First-principles data

When Rh5Te8 (space group P-3m1) is calculated with r²SCAN (remark: metallic, and in good metals electrons carry most of the heat), the B/G ratio is 2.23, the longitudinal speed of sound is 3.65 km s⁻¹, the transverse speed of sound is 1.94 km s⁻¹, the average elastic wave velocity vm is 2.16 km s⁻¹, the characteristic Debye temperature Θ is 225 K and the minimum lattice thermal conductivity is 0.51 W/mK.

When HfCuGa (space group P6_3mc) is calculated with r²SCAN (remark: metallic, and in good metals electrons carry most of the heat), the B/G ratio is 1.52, the longitudinal speed of sound is 4.89 km s⁻¹, the transverse speed of sound is 2.89 km s⁻¹, the average elastic wave velocity vm is 3.20 km s⁻¹, the characteristic Debye temperature Θ is 378 K and the minimum lattice thermal conductivity is 0.93 W/mK.

When Ca2MgO3 (space group Immm) is calculated with r²SCAN, the B/G ratio is 1.46, the longitudinal speed of sound is 8.43 km s⁻¹, the transverse speed of sound is 5.05 km s⁻¹, the average elastic wave velocity vm is 5.58 km s⁻¹, the characteristic Debye temperature Θ is 719 K and the minimum lattice thermal conductivity is 1.9 W/mK.

When Ba2Pd6PtSb (space group C2/m) is calculated with r²SCAN (remark: metallic, and in good metals electrons carry most of the heat), the B/G ratio is 2.49, the longitudinal speed of sound is 3.66 km s⁻¹, the transverse speed of sound is 1.87 km s⁻¹, the average elastic wave velocity vm is 2.09 km s⁻¹, the characteristic Debye temperature Θ is 220 K and the minimum lattice thermal conductivity is 0.51 W/mK.